First-principles data

formula  space group  theory  wavelength of the reflectance dip [nm]  R_min at the reflectivity dip [%]
MgNi6In5  Immm  r²SCAN  430  32
Ag1 Ba2 Mg3 Sn4  P-4m2  r²SCAN  690  40
Ni3 Rh1 Sc4  Pmmm  r²SCAN  520  31
ScPd5Ga2  I4/mmm  r²SCAN  650  49
Cu2 In1 Ru1 Y4  R-3m  r²SCAN  450  41
niobium tin carbide (Nb₂SnC)  C2/m  r²SCAN  480  45
Cr1 Ru2 Zn1  P4/mmm  r²SCAN  520  59
Ba1 Ge2 Ir1  Cmcm  r²SCAN  400  34